Q: What does the Bethe-Salpeter equation (on r²SCAN's bands) give for CuPO$_2$F$_2$ (Cmcm)?
A: The BSE binding energy of the lowest singlet exciton is 1.454 eV, the splitting between the lowest singlet and the lowest bright exciton is 627 meV, the total oscillator strength of the first bright excitonic transition is 3.46 per nm³, the first bright exciton's oscillator strength in its most strongly absorbed polarisation is 10.4 per nm³ and the E(S$_1$) − E(T$_1$) is 815.0 meV.

Q: What does r²SCAN give for La3Ge2Br3 (C2/m)?
A: The V/N is 30.3 A^3/atom.

Task: estimate the r²SCAN+rVV10 result for SrS$_4$O$_{13}$ (P1) (no spin).
Answer: density 2.68 g/cc and crystal binding energy relative to isolated atoms 4.46 eV per atom

Task: estimate the r²SCAN, of the electrons alone, at long wavelengths result for NaCdP (P6$_3$/mmc).
Answer: n 3.138 and birefringence Δn 0.748